compound, case, functional, remark, result
amorphous InGaZnO4 of low density (5.24 g/cm³), "In atom (bonded to 5 O; 3.84 Å from the defect) at an O vacancy holding one H (charge -1; as H on metal; the missing O was bonded to 1 In, 1 Ga and 1 Zn; nearest metals Zn at 1.5 Å, Ga at 1.9 Å, In at 2.2 Å, Zn at 2.7 Å and In at 3.1 Å)", LAK on r²SCAN geometries, "such values missed their lab check, which had only other elements; a learned potential made the glass; metals trap two of the electrons, and in HSE06 such forms are almost never as stable as charge +1", C_Q(¹¹⁵In) 246 MHz
non-crystalline In–Ga–Zn oxide with [In]:[Ga]:[Zn] = 4:2:3, "In atom (bonded to 6 O; 2.85 Å from the defect) at interstitial H (charge +1; as a hydroxyl; nearest metals Zn at 2.3 Å, Zn at 2.4 Å, In at 2.7 Å, In at 2.8 Å and Ga at 2.9 Å)", HSE06 on r²SCAN geometries, "such values missed their lab check, which had only other elements; a learned potential made the glass; the structure isn't a minimum in HSE06; includes a lasting rearrangement of the glass", C_Q(¹¹⁵In) 220 MHz
amorphous ternary oxide containing indium and zinc in a mole ratio of 2 to 1, "In atom (bonded to 6 O; 3.37 Å from the defect) at interstitial H (charge -1; as H on metal; nearest metals Zn at 1.7 Å, In at 1.8 Å, Zn at 3.0 Å, In at 3.2 Å and In at 3.3 Å)", LAK on r²SCAN geometries, "such values missed their lab check, which had only other elements; a learned potential made the glass; usually not the lowest form at this charge", C_Q(¹¹⁵In) 197 MHz
non-crystalline In–Ga–Zn oxide with [In]:[Ga]:[Zn] = 1:1:2, "In atom (with a share of the trapped electrons; neighbours O at 2.05, 2.12, 2.22 and 2.36 Å; nearest metal In at 2.74 Å; 2.78 Å from the defect) at interstitial H (charge -1; as a hydroxyl; nearest metals Ga at 2.4 Å, In at 2.7 Å, In at 2.8 Å, Zn at 3.0 Å and In at 3.0 Å)", HSE06 on r²SCAN geometries, "such values missed their lab check, which had only other elements; a learned potential made the glass; it may ionize in a larger cell; metals trap two of the electrons, and in HSE06 such forms are almost never as stable as charge +1; includes a lasting rearrangement of the glass", C_Q(¹¹⁵In) -375 MHz; quadrupole asymmetry parameter η 0.57
non-crystalline In–Ga–Zn oxide with [In]:[Ga]:[Zn] = 3:1:2, "In atom (bonded to 6 O; 3.89 Å from the defect) at interstitial H (charge -1; as a hydroxyl; nearest metals Zn at 2.5 Å, Ga at 2.6 Å, Zn at 2.6 Å, Zn at 2.6 Å and In at 2.7 Å)", HSE06 on r²SCAN geometries, "such values missed their lab check, which had only other elements; a learned potential made the glass; it may ionize in a larger cell; metals trap two of the electrons, and in HSE06 such forms are almost never as stable as charge +1; includes a lasting rearrangement of the glass; the sign means little, as η is near 1", C_Q(¹¹⁵In) 177 MHz
amorphous In-Ga-Zn oxide (In:Ga:Zn = 2:1:2), "In atom (bonded to 6 O; 3.03 Å from the defect) at interstitial H (charge -1; as H on metal; nearest metals Zn at 1.6 Å, Ga at 1.8 Å, In at 3.0 Å, Zn at 3.5 Å and In at 3.5 Å)", LAK on r²SCAN geometries, "such values missed their lab check, which had only other elements; a learned potential made the glass; usually not the lowest form at this charge; includes a lasting rearrangement of the glass", C_Q(¹¹⁵In) -163 MHz
amorphous ternary oxide containing indium and zinc in a mole ratio of 5 to 1, "In atom (bonded to 6 O; 3.52 Å from the defect) at an O vacancy holding two H (charge 0; as two H on metals; the missing O was bonded to 3 In; nearest metals In at 2.0 Å, In at 2.1 Å, In at 2.3 Å, In at 2.8 Å and In at 3.3 Å)", HSE06 on r²SCAN geometries, "such values missed their lab check, which had only other elements; a learned potential made the glass; the sign means little, as η is near 1", C_Q(¹¹⁵In) -208 MHz
amorphous In-Ga oxide (In:Ga = 3:1), "In atom (bonded to 6 O; to 5 O without the defect; 3.69 Å from the defect) at interstitial H (charge +1; as a hydroxyl; nearest metals In at 2.6 Å, In at 2.6 Å, Ga at 2.8 Å, In at 2.8 Å and In at 3.2 Å)", LAK on r²SCAN geometries, "such values missed their lab check, which had only other elements; a learned potential made the glass; includes a lasting rearrangement of the glass", C_Q(¹¹⁵In) -422 MHz
non-crystalline In–Ga–Zn oxide with [In]:[Ga]:[Zn] = 4:1:1, "In atom (bonded to 5 O; to 6 O without the defect; 2.39 Å from the defect) at an O vacancy (charge 0; the missing O was bonded to 3 In and 1 Zn; nearest metals In at 1.9 Å, In at 2.0 Å, In at 2.4 Å, Zn at 2.7 Å and Ga at 3.6 Å)", HSE06 on r²SCAN geometries, "such values missed their lab check, which had only other elements; a learned potential made the glass; it may ionize in a larger cell", C_Q(¹¹⁵In) -380 MHz
non-crystalline In–Ga–Zn oxide with [In]:[Ga]:[Zn] = 3:1:1, "In atom (bonded to 5 O; to 6 O without the defect; 2.44 Å from the defect) at an O vacancy holding one H (charge +1; as H on metal; the missing O was bonded to 3 In and 1 Ga; nearest metals Ga at 2.0 Å, In at 2.3 Å, In at 2.4 Å, In at 2.5 Å and In at 2.9 Å)", HSE06 on r²SCAN geometries, "such values missed their lab check, which had only other elements; a learned potential made the glass", C_Q(¹¹⁵In) 210 MHz
amorphous In-Ga oxide (In:Ga = 1:1), "In atom (bonded to 5 O at 2.05 to 2.25 Å), defect-free, quenched sample 1", HSE06 on r²SCAN geometries, "such values missed their lab check, which had only other elements; a learned potential made the glass", C_Q(¹¹⁵In) 360 MHz
non-crystalline In–Ga–Zn oxide with [In]:[Ga]:[Zn] = 5:1:6, "In atom (bonded to 5 O; 2.71 Å from the defect) at an O vacancy (charge 0; the missing O was bonded to 1 In, 1 Ga and 1 Zn; nearest metals Zn at 1.5 Å, Ga at 1.7 Å, In at 2.7 Å, Zn at 3.2 Å and Zn at 3.4 Å)", LAK on r²SCAN geometries, "such values missed their lab check, which had only other elements; a learned potential made the glass; it may ionize in a larger cell", C_Q(¹¹⁵In) 246 MHz
non-crystalline In–Ga–Zn oxide with [In]:[Ga]:[Zn] = 2:1:3, "In atom (bonded to 5 O; 2.47 Å from the defect) at an O vacancy holding two H (charge +2; as one H on metal and a hydroxyl; the missing O was bonded to 1 In and 3 Zn; nearest metals Zn at 1.7 Å, Zn at 2.2 Å, Zn at 2.2 Å, In at 2.5 Å and Zn at 3.0 Å)", r²SCAN, "such values missed their lab check, which had only other elements; a learned potential made the glass", C_Q(¹¹⁵In) 389 MHz; quadrupole asymmetry parameter η 0.14
non-crystalline In–Ga–Zn oxide with [In]:[Ga]:[Zn] = 2:1:1, "In atom (neighbours O at 2.12, 2.18, 2.21 and 2.31 Å; H at 1.74 Å; nearest metal Ga at 3.02 Å; 1.74 Å from the defect) at an O vacancy holding one H (charge -1; as H on metal; the missing O was bonded to 2 In and 1 Ga; nearest metals Ga at 1.5 Å, In at 1.7 Å, In at 2.3 Å, Ga at 3.8 Å and In at 3.9 Å)", r²SCAN, "such values missed their lab check, which had only other elements; a learned potential made the glass; metals trap two of the electrons, and in HSE06 such forms are almost never as stable as charge +1", C_Q(¹¹⁵In) -398 MHz; quadrupole asymmetry parameter η 0.32
amorphous In-Zn oxide (In:Zn = 1:1), "In atom (bonded to 5 O; to 6 O without the defect; 2.29 Å from the defect) at an O vacancy (charge +2; the missing O was bonded to 4 In; nearest metals In at 2.3 Å, In at 2.3 Å, In at 2.3 Å, In at 2.5 Å and In at 3.3 Å)", LAK on r²SCAN geometries, "such values missed their lab check, which had only other elements; a learned potential made the glass; the structure isn't a minimum in HSE06; includes a lasting rearrangement of the glass", C_Q(¹¹⁵In) 280 MHz
non-crystalline In–Ga–Zn oxide with [In]:[Ga]:[Zn] = 10:1:1, "In atom (neighbours O at 2.06, 2.07, 2.13, 2.16 and 2.26 Å; nearest metal Ga at 2.92 Å; 2.65 Å from the defect) at interstitial H (charge +1; as a hydroxyl; nearest metals In at 2.5 Å, In at 2.7 Å, Ga at 2.7 Å, In at 2.8 Å and In at 2.9 Å)", r²SCAN, "such values missed their lab check, which had only other elements; a learned potential made the glass; includes a lasting rearrangement of the glass", C_Q(¹¹⁵In) -287 MHz; quadrupole asymmetry parameter η 0.86